According to PBEsol ΔSCF on r²SCAN+rVV10 geometries, a surface Pt atom (bonded to 9 Pt, and to C of the adsorbate; 0.2 Å above the adsorbate-free surface's top heavy atom) beside the adsorbed product of the step ZnEt2 → ZnEt* + Et* on bare Pt(111) surface (areal coverage of 0.94 per square nanometer) (remark: its lab check passed, but had no case like this; the program warned about the relaxation's electronic state; the product may have lower forms) has a core-level Pt 4f7/2 binding energy (from the Fermi level, calibrated to one measured line) of 71.39 eV and a core-level Pt 4f7/2 binding-energy shift (relative to the substrate's own line) of 0.33 eV.